Calculated properties

PBE+U predicts that CaMgCoF$_{6}$ in P$\bar{3}$1c, No. 163 has a formation energy of -3.49 eV atom⁻¹.

LDA predicts that In$_{2}$GaP$_{3}$ in Imm2, No. 44 has a formation energy of -0.28 eV atom⁻¹.

r²SCAN predicts that SnGeSb$_{2}$TeSe$_{4}$ in Cm, No. 8 has a formation energy of -0.21 eV atom⁻¹.

PET-OMat-S (machine-learned potential) predicts that TiWPtCu in P4mm, No. 99 has a formation energy of -0.18 eV atom⁻¹.